Calculated properties

At the r2SCAN meta-GGA level, the (110) surface of Y2SiS [I41/amd] (9.9 Å film) shows a surface energy of 1.47 J/m².

At the DFT (PBEsol) level, Zn2SSe [Pmc21, no. 26] shows a volume of 20.8 Å³ per atom.

At the DFT (PBEsol) level, Zr2Ti3O5 [C2/m, no. 12] shows a calculated band gap of 0.00 eV.

According to rMS-RPBEl, YSc4 [I4/mmm, no. 139] has a density of states within about 0.2 eV of the Fermi level of 1.957 states/eV per atom.

At the DFT-LDA level, a boron atom occupying a carbon lattice site (BC) in MgZr3C2 [P63/mmc, no. 194] (1 of 12 replaced) shows a density of states within about 0.4 eV of the Fermi level of 0.596 states/eV per atom.

At the DFT (PBEsol) level, a (001)-oriented surface of oP10-FeB4 (thickness t = 9.0 Å) shows a surface energy of 2.85 J/m².

According to HSE06 hybrid DFT, a (100)-oriented surface of TiWO3 [C2/m, no. 12] (thickness t = 10.4 Å) has a density of states within about 0.2 eV of the Fermi level of 0.258 states/eV per atom.

At the r2SCAN meta-GGA level, a (010)-oriented surface of MoRuGe4 [P21/m, no. 11] (thickness t = 3.5 Å) shows a calculated band gap of 0.00 eV.

At the r2SCAN meta-GGA level, a gallium atom occupying a silicon lattice site (GaSi) (site 3 of 5) in Ge2Si5C [P3m1, no. 156] (with 5% gallium) shows a lattice constant a of 3.706 Å, a lattice constant c of 12.36 Å, a mean distance from the doped site to its 4 nearest neighbours of 2.371 Å and a change in volume per atom of 0.129 %.

At the DFT (PBEsol) level, the (010) surface of RbVCl6 [C2/m] (17.2 Å film) shows a calculated band gap of 0.80 eV.

According to TM, a (001)-oriented surface of In2S2Se [C2/c, no. 15] (thickness t = 14.9 Å) has an electron affinity of 5.37 eV.

At the HSE06 hybrid DFT level, a (110)-oriented surface of GaVO4 [Cmcm, no. 63] (thickness t = 9.2 Å) shows a calculated band gap of 1.81 eV.

According to HSE06 hybrid DFT, a sodium atom occupying a platinum lattice site (NaPt) in 1T-PtS2 (1 of 9 replaced) has a calculated widest gap near the Fermi level of 0.464 eV and a calculated gap between filled and empty levels of 0.000 eV. Measurements on undoped PtS2 (P-3m1) find a band gap of 0.95 eV.

According to LDA+U, a bismuth atom occupying a copper lattice site (BiCu) in Cu2O [Pn-3m, no. 224] (1 of 16 replaced) (remark: doubtful: the moment doesn't fit the electron count, so bands are partly filled on this k-mesh) has a net spin moment of the cell of 1.834 μB and a largest spin moment on one atom of 0.289 μB.

According to r2SCAN meta-GGA, Mg4La3 [I4/mmm, no. 139] has a density of states within about 0.4 eV of the Fermi level of 0.941 states/eV per atom.

At the HSE06 hybrid DFT level, a nitrogen atom occupying a phosphorus lattice site (NP) in chalcopyrite CdGeP2 (1 of 16 replaced) shows a substitution energy of 1.29 eV.

According to HISS, a (10-11)-oriented surface of Au6AgSn8 [R-3, no. 148] (thickness t = 13.1 Å) (remark: doubtful) has a density of states within about 0.2 eV of the Fermi level of 0.302 states/eV per atom.

At the DFT (PBEsol) level, Ge4Si9C [Cm] shows a transverse speed of sound in a polycrystal of 4.210 km/s and an elastic Debye temperature of 520.6 K.

At the DFT-LDA level, a two-dimensional structure of In8TeS2Se5 (remark: doubtful) shows an ionization energy of 5.98 eV.

At the HSE06 hybrid DFT level, an arsenic atom occupying an aluminum lattice site (AsAl) in purple plague (AuAl2) (1 of 16 replaced) shows a density of states within about 0.4 eV of the Fermi level of 0.243 states/eV per atom.

At the DFT (PBEsol) level, a platinum atom occupying a zinc lattice site (PtZn) in LiNbO3-type ZnTiO3 [R3c, no. 161] (1 of 8 replaced) shows a substitution energy of 3.98 eV.

According to HSE06 hybrid DFT, Ba2WInO6 [Fm-3m, no. 225] (remark: doubtful: the run may have ended in a false, metastable or unconverged electronic or spin state) has a density of states within about 0.4 eV of the Fermi level of 0.367 states/eV per atom.

According to vdW-DF2, C substituting for N (site 2 of 3) in Zn3MoN4 [Pmn21] (1 in 16) has a calculated widest gap near the Fermi level of 1.539 eV and a calculated gap between filled and empty levels of 0.134 eV.

At the HSE06 hybrid DFT level, Nb5Cr [Cmmm, no. 65] shows a density of states within about 0.4 eV of the Fermi level of 1.015 states/eV per atom.

According to r2SCAN+SOC, Y3Si [Pnma] has a density of states within about 0.4 eV of the Fermi level of 1.096 states/eV per atom.

At the GAM level, a neutral iridium vacancy defect (Va_Ir) in V7Ir [I4/mmm, no. 139] (V-rich environment, 32 atoms per supercell) (remark: doubtful: it includes the strain energy of another functional's geometry) shows a formation energy of 4.19 eV.

At the HISS level, a two-dimensional structure of HgSe [Pnma, no. 62] (2-layer stack) shows a calculated smallest direct gap of 1.584 eV and a hole mass (harmonic mean over directions) of 0.239 m_e. When bulk HgSe (F-43m) is measured, the band gap is 0.0 eV (zero-gap material).

At the optB88-vdW level, Sc3VRu4 [P4/mmm] (remark: doubtful: it includes the strain energy of another functional's geometry) shows a formation energy of -0.57 eV per atom.

At the r2SCAN meta-GGA level, a (001)-oriented surface of LaSeO3F [P21/m, no. 11] (thickness t = 6.7 Å) shows a surface energy of 0.47 J/m².

At the DFT (PBEsol) level, a neutral hafnium-on-niobium antisite defect (HfNb) (site 1 of 3) in HfNb3WC5 [R3m, no. 160] (vs. pure elements, 40 atoms/cell) shows a formation energy of -0.96 eV.

At the HSE12s level, a (010)-oriented surface of Cu2HgGeSSe3 [Cm, no. 8] (thickness t = 8.0 Å) shows a calculated smallest direct gap of 2.038 eV.

At the r2SCAN+SOC level, an antimony atom occupying a bismuth lattice site (SbBi) in Pd2AuBi [Fm-3m, no. 225] (1 of 8 replaced) shows a substitution energy of -0.64 eV.